First-principles data

Ga2TeSe, sheet, two layers, parallel, Se over a hollow; PBE+D3(BJ) (remark: doubtful); EA: 3.9 eV
Mg₂Pt₂TlHgSi₂ in P3m1, periodic 1/1 multilayer; PBE; cell volume per atom: 21 A^3/atom
tantalum disulphide, ultrathin sheet, two monolayers in the same orientation, sulfur above sulfur; rev-vdW-DF2; DOS within ~0.2 eV of EF: 0.755 states/eV per atom
FeNiSeTe in P3m1, periodic 1/1 multilayer; PBE; theoretical density: 7.619 g/cm³; mean distance to the closest neighbouring atom: 2.576 Å; unit-cell parameter a: 3.853 Å; c lattice constant: 5.443 Å; average nearest-neighbor distance around Fe (CN = 8): 2.644 Å; average nearest-neighbor distance around Ni (CN = 8): 2.630 Å